DFT results

According to transition-state theory on r2SCAN+rVV10 (no better than guessing on published processes), the initial uptake of dichlorobis(cyclopentadienyl)hafnium after the inhibitor aniline (100 Pa; a full layer wherever it stays) on clean Cu(111) vs. amorphous SiO2 with 4.1 OH/nm² (precursor partial pressure 10 Pa) (remark: this method missed its lab check on sticking probabilities; first steps on ideal surfaces, not a film's selectivity; one patch of a glass that a learned potential made; the limits are for a further step that takes 1 s or no time; the reference surface relaxed to a lower form; the slab has a lower form; this approach missed its lab check on selectivity; uptake on Cu(111) may be too low; uptake on SiO2 may be too low) has a lower bound on log10 of the ratio of uptake rates, Cu(111) to SiO2, at 350 °C of -1.7 and a maximum log10 ratio of uptake rates, Cu(111) over SiO2, at 350 °C (upper bound) of 3.4.